Calculated properties

Crystal & Case & Theory & Remark & Result \\
\hline
monoclinic zirconia & defect pair of aluminum incorporated on the zirconium sublattice and yttrium incorporated on the zirconium sublattice, charge -1, spin 1/2, about C1 symmetry, nucleus: Y with 7 O at 2.16 to 2.57 Å, part of the defect, 2.57 Å from the atom with the most spin & HSE06 & this charge is never the stable one; the isotropic part lacks core polarization & smallest-magnitude principal value of the ⁸⁹Y hyperfine tensor -6.09 MHz; intermediate-magnitude principal value of the ⁸⁹Y hyperfine tensor -6.12 MHz; yttrium-89 principal hyperfine coupling of greatest magnitude -11.6 MHz \\
zinc oxide & defect pair of sulfur incorporated on the oxygen sublattice and sulfur incorporated on the oxygen sublattice, in its lowest form at each charge & HSE06 & the pair may not be bound; not checked against measurements & algebraically smallest eigenvalue of P$_{ij}$, the elastic dipole tensor, in the 0 charge state (positive if the crystal expands) 22.0 eV; second-largest principal component of the elastic dipole tensor for charge state 0 (positive if the defect expands the lattice) 22.0 eV; maximum eigenvalue of the elastic dipole tensor P$_{ij}$ for q = 0 (positive = expansive) 22.9 eV \\
an O vacancy holding one H in amorphous In-Ta oxide (In:Ta = 5:1) & mean over sites & HSE06 (relaxed in HSE06) + transition-state theory with r2SCAN prefactors & a learned potential made the glass; not checked against measurements; in r2SCAN it would probably ionise first at some sites & log10 rate constant (s⁻¹) at 100 °C for transfer of H from metal to oxygen forming OH, lowest-barrier path, charge state +1 -2.2; log10 rate constant (s⁻¹) at 250 °C for transfer of H from metal to oxygen forming OH, lowest-barrier path, charge state +1 2.2; log10 rate constant (s⁻¹) at 400 °C for transfer of H from metal to oxygen forming OH, lowest-barrier path, charge state +1 4.6 \\
gas-phase ion-pair formation e⁻ + SeH(NMe2) → SeH⁻ + NMe2⁺ (rearranged) + e⁻ & - & r2SCAN-D4//ωB97X-D3(BJ) & not checked against measurements & reaction threshold energy from thermochemistry at 0 K 5.69 eV \\
uncoated rutile-phase GeO$_2$(110) & ordered monolayer of the alcohol C10H5F17O (R-OH → RO* + H*, R = 1H,1H,2H,2H-perfluorodecyl, H* on a surface anion), 2.8 molecules per nm², 1 per cell & rev-vdW-DF2 & this kind of calculation missed its lab check; sensitive to the slab's thickness; such tilts were far too large & angle between the chain axis and the surface normal 47 ° \\
a-Ga-Zn-O (cation ratio Ga:Zn = 1:1) & O atom (bonded to 1 Ga and 3 Zn at 1.86 to 2.04 Å), defect-free, quenched sample 8 & r2SCAN with semicore states & such values missed their lab check; a learned potential made the glass & electric quadrupole coupling constant C_Q of the O-17 nucleus -2.88 MHz \\
gallium nitride & defect pair of fluorine incorporated on the nitrogen sublattice and germanium incorporated on the gallium sublattice, net spin 1 μB at charge +2 and 0 μB at charge +1 & HSE06 + one-dimensional multiphonon theory & one charge is never the lowest (negative U); the pair isn't bound at some charges; such values missed their lab check badly, and real capture can be far faster & direct NMP hole capture cross section, 300 K, charge state +1 1.3e-17 cm²; direct NMP hole capture cross section, 150 K, charge state +1 1.9e-18 cm²; direct NMP hole capture cross section, 450 K, charge state +1 3.5e-17 cm²; direct multiphonon rate coefficient for hole capture at room temperature into the defect with initial charge q = +1 1.3e-10 cm³/s; local Arrhenius activation energy of the cross-section for capturing a hole at charge +1, near 300 K 0.07 eV \\
bare rhodium (111) substrate & band of the O-C stretch of CH3 bonded to O (one mode per cell) at the reacting site before the step OMe* → O* + CH3* (earlier: OMe is adsorbed alone), 1.0 nm² cell & PBEsol & - & average bond length for the stretching mode 1.426 Å \\
gaseous Mo(EtCp)(CO) & name: carbonyl(ethylcyclopentadienyl)molybdenum & G0W0@ωB97X-D3(BJ)//ωB97X-D3(BJ) & not checked against measurements & binding energy of occupied level 13 counted down from the HOMO, degenerate levels counted once 13.9 eV; binding energy of occupied level 14 counted down from the HOMO, degenerate levels counted once 14.6 eV; binding energy of occupied level 15 counted down from the HOMO, degenerate levels counted once 15.4 eV; binding energy of occupied level 16 counted down from the HOMO, degenerate levels counted once 16.8 eV; binding energy of occupied level 17 counted down from the HOMO, degenerate levels counted once 17.0 eV; binding energy of occupied level 18 counted down from the HOMO, degenerate levels counted once 17.8 eV \\
hydroxylated monoclinic HfO2(001), with 7.6 bridging OH per nm² & O atom (bonded to H and O, and to Hf of the surface) of intact adsorbed H2O2, coverage 0.95 per nm² & r2SCAN ΔSCF on r2SCAN+rVV10 geometries & not checked against measurements & O 1s initial-state CLS relative to the O bonded to H and O in the free H$_2$O$_2$ molecule 1.49 eV \\
amorphous InGaZnO$_4$ with a surface OH density of 6.9 nm⁻² & surface O atom (bonded to Zn and 2 Ga, and to Ta of the adsorbate; 0.6 Å below the adsorbate-free surface's top heavy atom) beside the adsorbed product of the step O-H* + O-Ta(NtBu)(NEt2)2* → (O)2Ta(NtBu)(NEt2)* + HNEt2 (earlier: Ta(NtBu)(NEt2)3 binds at O-H and loses NEt2 as HNEt2), coverage 0.86 per nm² & PBEsol ΔSCF on r2SCAN+rVV10 geometries & its lab check passed, but had no case like this; one small patch, and a learned potential made the glass; the surface is metastable, as it has a lower form; the product may have lower forms & O 1s core-level binding energy (CLBE, from the surface's pre-adsorption vacuum level, aligned to one measured peak) 535.16 eV; binding energy offset of the oxygen 1s photoemission peak from the substrate's own peak 0.51 eV \\
hydrogen interstitial (H_i) in amorphous In-Sb oxide with In:Sb = 5:1 & charge -1, with H bonded to Sb at 1.76 Å, and 2.39 Å from the nearest O & r2SCAN & a learned potential made the glass; this method's wavenumbers just missed their lab check & highest hydrogen mode frequency, harmonic 1712 1/cm; q$_{Bader}$(H) -0.43 e \\